Simulation summary

compound  space group  system  theory  remark  result
Zn3Se2S  Cc  electrons  r²SCAN with spin–orbit coupling  -  max. power factor/τ (T = 300 K) 1.5 ×10¹⁰ W/(m K² s); max. power factor/τ (T = 600 K) 4.2 ×10¹⁰ W/(m K² s); max. power factor/τ (T = 900 K) 7.5 ×10¹⁰ W/(m K² s)
BaSi2B2O8  Pnma  electrons  HSE06 with spin–orbit coupling  -  thermopower S with 1e+18 carriers/cm³ at 900 K -553 μV/K; thermopower S with 1e+19 carriers/cm³ at 900 K -356 μV/K; thermopower S with 1e+20 carriers/cm³ at 900 K -171 μV/K
beta-LiAsSe$_2$  -  -  HSE06 with spin–orbit coupling  -  600 K intrinsic carrier concentration 8.8e+14 per cm³; 900 K intrinsic carrier concentration 9.3e+16 per cm³
Al7C3N3  P63mc  -  r2SCAN meta-GGA  -  closest Al–N contact distance 1.81 angstrom; closest Al–C contact distance 1.90 angstrom
RbUO$_3$Cl  P2$_1$/m  -  r2SCAN meta-GGA  without LO-TO splitting  highest optical phonon frequency at Γ 840 cm-1
Ca$_2$HfO$_4$  Pbam  -  r2SCAN meta-GGA  -  one-dimensional rms displacement of Ca atoms at 0 K 0.045 angstrom; one-dimensional rms displacement of Hf atoms at 0 K 0.028 angstrom; one-dimensional rms displacement of O atoms at 0 K 0.054 angstrom
LBO (LiB3O5)  Pna21  electrons  HSE06 with spin–orbit coupling  -  thermopower S with 1e+18 carriers/cm³ at 900 K -768 μV/K; thermopower S with 1e+19 carriers/cm³ at 900 K -570 μV/K; thermopower S with 1e+20 carriers/cm³ at 900 K -373 μV/K; thermopower S with 1e+21 carriers/cm³ at 900 K -182 μV/K
SrInAs  Pnma  -  r²SCAN with spin–orbit coupling  The undoped crystal's own electrons and holes change the coefficient by 10 μV/K or more up to 10²⁰ per cm³ at 300 K, up to 10²⁰ at 600 K and up to 10²⁰ at 900 K, and the second set's often at heavier doping and lower temperature too. Those values, of which some even have their sign reversed, hang on the overlap, and on giving electrons and holes the same relaxation time. r2SCAN can close a real gap. HSE06 gives these bands no gap  300 K intrinsic carrier concentration 1.7e+20 per cm³; 600 K intrinsic carrier concentration 2.2e+20 per cm³; 900 K intrinsic carrier concentration 2.9e+20 per cm³
AgAsO$_4$  C2/c  at 300 K  r2SCAN meta-GGA  -  median MFP of heat-carrying phonons 42 nm; median group velocity of heat-carrying phonons 2.5 km/s; median phonon lifetime (heat-carrying modes) 16 ps
Ba2RhTeO6  R-3m  holes  r²SCAN with spin–orbit coupling  The undoped crystal's own electrons and holes change the coefficient by 10 μV/K or more up to 10¹⁸ per cm³ at 900 K, and the second set's often at heavier doping and lower temperature too. Those values hang on the gap, and on giving electrons and holes the same relaxation time. r2SCAN usually makes a gap too narrow. HSE06 gives these bands a gap of 1.47 eV  thermopower S with 1e+18 carriers/cm³ at room temperature 407 μV/K; thermopower S with 1e+19 carriers/cm³ at room temperature 218 μV/K; thermopower S with 1e+20 carriers/cm³ at room temperature 75 μV/K
Ca$_4$Al$_2$Si$_2$O$_{11}$  C2  -  HSE06 hybrid DFT  -  electronic part of the relative permittivity (ε$_{el}$) 3.10; refraction index 1.76; birefringence magnitude 0.022; reflectance in the transparent region below the gap 0.076; α$_{el}$ 20.2 Å³ per formula unit
Ge3TeSe2  P3m1  -  HSE06 with spin–orbit coupling  -  Seebeck coefficient S (undoped, DOS scattering, 300 K) -471 μV/K; Seebeck coefficient S (undoped, DOS scattering, 600 K) -268 μV/K; Seebeck coefficient S (undoped, DOS scattering, 900 K) -181 μV/K